Tl3PaPu3S8 (space group R-3m) | r²SCAN+rVV10 | per-atom electron population of the occupied Pu(6d) states: 2.0 | per-atom electron population of the occupied Pu(5f) states: 5.3 | occupied Pu 5f band centre relative to the VBM: -1.14 eV | per-atom electron population of the occupied S(3p) states: 4.5 | occupied S 3p band centre relative to the VBM: -3.51 eV
Ca4AsNTe (space group Cmcm) | r²SCAN+rVV10 | closest Ca–N contact distance: 2.35 Å | closest Ca–As contact distance: 3.03 Å | closest Ca–Te contact distance: 3.11 Å
NaMnZr2F11 (space group C2/m) | r²SCAN+U | electron mass parallel to the c-axis: 2.1 m_0
PbHClF2 (space group P21/m) | HSE06 | calculated Eg^dir: 5.21 eV | calculated band gap in the presence of spin-orbit coupling: 4.68 eV | calculated minimum direct band gap with spin-orbit coupling: 4.68 eV
BiGa2S4 (space group P4/nnc) | r2SCAN | magnitude of the S quadrupole coupling constant: 10.5 MHz | highest S NQR frequency: 5.43 MHz
LaAg3P2S8 (space group C2/c) | r²SCAN shifted to the HSE06 gap | threshold energy for direct absorption of 1 per micrometer: 3.23 eV | calculated blueshift of the absorption onset from the bandgap: 0.19 eV | threshold energy for direct absorption of 10 per micrometer: 3.82 eV | coefficient of direct absorption for 589 nm light: 0.00 per μm | theoretical maximum power conversion efficiency of a 0.5 μm thick solar cell from direct absorption: 2.5 %
Sc6RuPd5 (space group Cmmm) | r2SCAN | enthalpy of formation: -0.9 eV/atom
Mg2TaNbN4 (space group P2/m) | r2SCAN | perceptual lightness L*: 47 | CIELAB a*: 20 | CIELAB b*: -23 | chroma in the CIE L*a*b* colour space: 31
Fe3Ni2Pt2 (space group C2/m) | r2SCAN | magnetic moment: 1.6 μB/atom
Zr6ON (space group P-31c) | r2SCAN | interband contribution to ε2 at 0.5 eV: 59 | interband contribution to ε2 at 0.75 eV: 40 | interband contribution to ε2 at 1 eV: 33 | interband contribution to ε2 at 1.25 eV: 29 | interband contribution to ε2 at 1.5 eV: 24 | interband contribution to ε2 at 2 eV: 20
Cr2RhIr (space group Pmmm) | r2SCAN | site-averaged Cr spin moment (incl. induced contributions): 2.58 Bohr magnetons
K3LaAc2S6 (space group C2/m) | r²SCAN+rVV10 | enthalpy of formation: -2.2 eV/atom
Cu3Au2Ga (space group Cmmm) | r2SCAN | free-carrier plasma energy without interband screening: 7.67 eV | smallest principal Drude plasma energy ħω_p: 7.43 eV | localised surface plasmon Q factor (−ε1/ε2) for 633 nm light: 2.0 | absorptance averaged over the solar spectrum in the opaque limit: 22 % | luminous transmittance T_lum for a 10 nm thin film: 41 % | width of the hyperbolic frequency range: 0.00 eV
Li3DyHo2Te6 (space group C2/m) | HSE06 (remark: 4f levels left out) | calculated Eg^dir: 2.23 eV | calculated band gap in the presence of spin-orbit coupling: 1.25 eV | calculated minimum direct band gap with spin-orbit coupling: 2.11 eV
NiRh4Ir4 (space group I4/mmm) | r2SCAN | d ln M/d ln V: 16.7 | K: 309 GPa
Pb4La2O7 (space group P-1) | r²SCAN+rVV10 | energy above the convex hull: 0.0 meV per atom | atomization energy per atom: 5.38 eV/atom | volumetric mass density: 8.01 g/cm³ | ΔHf (incl. SOC): -2.174 eV/atom